1. In6Se7 (P21/m, monoclinic), -2% strain applied along the [100] axis: DFT-PBE longest distance from In to its first shell of neighbours 3.591 Å, mean transverse strain 0.675 %
2. ordered In0.5Al0.5N (Cm, monoclinic), -3% strain applied along the [100] axis: DFT (LDA) longest distance from In to its first shell of neighbours 2.149 Å, mean transverse strain 0.871 %
3. In2Ga3Al3N8 (Pm, monoclinic), +0.5% (100) biaxial strain: DFT-PBEsol longest distance from In to its first shell of neighbours 2.158 Å, strain normal to the (100) plane -0.421 %
4. Cu3In5Sn3Sb (Amm2, orthorhombic), -0.8% strain applied along the [010] axis: DFT-PBEsol longest distance from In to its first shell of neighbours 3.589 Å, mean transverse strain 0.362 %
5. ZnInGaTe4 (C2, monoclinic), +3% (001) biaxial strain: DFT-r2SCAN longest distance from In to its first shell of neighbours 2.844 Å, strain normal to the (001) plane -1.120 %
6. In5GaAl2N8 (Cm, monoclinic), -3.6% (001) biaxial strain: DFT-r2SCAN longest distance from In to its first shell of neighbours 2.214 Å, strain normal to the (001) plane 2.908 %
7. ordered In0.5Ga1.5O3 (Cm, monoclinic), +2% (010) biaxial strain: DFT-PBEsol longest distance from In to its first shell of neighbours 2.228 Å, strain normal to the (010) plane -1.185 %
8. In2TlGaTe4 (I222, orthorhombic), -3.6% (100) biaxial strain: DFT-PBEsol longest distance from In to its first shell of neighbours 3.539 Å, strain normal to the (100) plane 2.537 %
9. InGaAlAs3 (Imm2, orthorhombic), -1% strain applied along the [010] axis: DFT-PBE longest distance from In to its first shell of neighbours 2.642 Å, mean transverse strain 0.249 %
10. In5Al2N7 (C2, monoclinic), -1.6% (001) biaxial strain: DFT-PBEsol longest distance from In to its first shell of neighbours 2.156 Å, strain normal to the (001) plane 1.645 %
11. Ti2Au3In3 (Amm2, orthorhombic), at p = 1.5 GPa: DFT-PBEsol longest distance from In to its first shell of neighbours 3.103 Å, change in volume -1.219 %
12. In3Na5O4 (Pmm2): DFT-r2SCAN longest distance from In to its first shell of neighbours 2.261 Å
13. InB3N3As (Pmm2, orthorhombic), at p = 1 GPa: PBE+D3(BJ) longest distance from In to its first shell of neighbours 2.213 Å, change in volume -5.997 %
14. In3Ga4AlAs8 (Pm, monoclinic), -2% (001) biaxial strain: DFT-PBE longest distance from In to its first shell of neighbours 2.664 Å, strain normal to the (001) plane 1.283 %
15. InGaPAs (Cm, monoclinic), -3% (001) biaxial strain: DFT-PBE longest distance from In to its first shell of neighbours 2.659 Å, strain normal to the (001) plane 2.377 %
16. In4BP5 (Cm, monoclinic), -2% (001) biaxial strain: DFT-r2SCAN longest distance from In to its first shell of neighbours 2.557 Å, strain normal to the (001) plane 1.550 %
17. Sc2In3AlN6 (Amm2, orthorhombic), +1.5% strain applied along the [010] axis: DFT-PBEsol longest distance from In to its first shell of neighbours 2.445 Å, mean transverse strain -0.418 %
18. InGa3AlSb5 (Imm2), +2.4% biaxial strain in the (001) plane: DFT-PBE longest distance from In to its first shell of neighbours 2.850 Å, strain normal to the (001) plane -2.282 %
19. Sc2In3Al3N8 (Cmm2, orthorhombic): DFT-PBE longest distance from In to its first shell of neighbours 2.185 Å
20. InBNSb (Cm, monoclinic), at p = 1 GPa: PBE+D3(BJ) longest distance from In to its first shell of neighbours 2.372 Å, change in volume -3.087 %
21. Ag4Cu3In3 (Amm2, orthorhombic), at p = 10 GPa: DFT-PBEsol longest distance from In to its first shell of neighbours 2.908 Å, change in volume -9.423 %
22. In2AlP2Sb (Imm2), +0.75% biaxial strain in the (100) plane: DFT-PBEsol longest distance from In to its first shell of neighbours 2.763 Å, strain normal to the (100) plane -0.496 %
23. In4PAsSb2 (Cm, monoclinic), +3% (001) biaxial strain: DFT-PBEsol longest distance from In to its first shell of neighbours 2.877 Å, strain normal to the (001) plane -2.839 %
24. ordered In0.75Ga0.25N (Cm, monoclinic), +2.4% (001) biaxial strain: DFT-PBE longest distance from In to its first shell of neighbours 2.236 Å, strain normal to the (001) plane -2.115 %
25. In3GaTe2Se2 (F222): DFT-PBE longest distance from In to its first shell of neighbours 3.548 Å
26. ordered In0.75Al0.25Sb (Pmm2, orthorhombic), -0.75% (100) biaxial strain: DFT-PBEsol longest distance from In to its first shell of neighbours 2.806 Å, strain normal to the (100) plane 0.544 %
27. In2O3 (C2/m, monoclinic), -1% (100) biaxial strain: DFT-r2SCAN longest distance from In to its first shell of neighbours 2.281 Å, strain normal to the (100) plane 0.953 %
28. Mg3In3Si2 (Pm, monoclinic), -1.2% (001) biaxial strain: DFT-PBE longest distance from In to its first shell of neighbours 3.581 Å, strain normal to the (001) plane 1.120 %
29. In6AlAs4Sb3 (Imm2), +1% biaxial strain in the (001) plane: DFT (LDA) longest distance from In to its first shell of neighbours 2.771 Å, strain normal to the (001) plane -1.155 %
30. YZnIn (Imma, orthorhombic), +1.5% strain applied along the [010] axis: DFT-PBE longest distance from In to its first shell of neighbours 3.401 Å, mean transverse strain -0.336 %
31. In2GaAl4P7 (Imm2), +1% biaxial strain in the (001) plane: DFT-PBE longest distance from In to its first shell of neighbours 2.573 Å, strain normal to the (001) plane -0.982 %
32. InOBr (Pmmn): PBE+D3(BJ) longest distance from In to its first shell of neighbours 2.269 Å